First-principles data

Task: estimate the r²SCAN+U result for BaCo<sub>4</sub>Sb<sub>2</sub>O<sub>12</sub> in I4/m (temperature: 300 K).
Answer: ω at 50% κ<sub>ph</sub> accumulation 71 1/cm and ω at 90% κ<sub>ph</sub> accumulation 250 1/cm

Task: estimate the r²SCAN+U result for ZnNiGaO<sub>4</sub> in C2/c.
Answer: mean Zn on-site force constant 171 N/m, mean Ni on-site force constant 405 N/m, mean Ga on-site force constant 280 N/m and mean O on-site force constant 231 N/m

Task: estimate the r²SCAN result for LaTaO4 in C2/c (at 600 K).
Answer: κ<sub>lat</sub> (a axis) 2.3 W m⁻¹ K⁻¹, lattice thermal conductivity κ<sub>l</sub> in the b direction 1.8 W m⁻¹ K⁻¹ and lattice part of the thermal conductivity along c 2.5 W m⁻¹ K⁻¹

Task: estimate the r²SCAN+U and HSE06 result for NiV<sub>3</sub>O<sub>8</sub> in P1.
Answer: wavenumber of the most intense infrared band 437 1/cm, intensity of the strongest IR band 1853 km/mol, sum of infrared (IR) band intensities 18227 km/mol and highest polar longitudinal optical phonon frequency 1049 1/cm